Computed values

Calculations on cubic LiNbRhGa (F-43m) with MS0 yield a mean electron mass of 0.30 electron masses.
Calculations on rhombohedral Cd<sub>3</sub>S<sub>2</sub>Se (R3m) with DFT-r2SCAN yield a mean electron mass of 0.13 electron masses.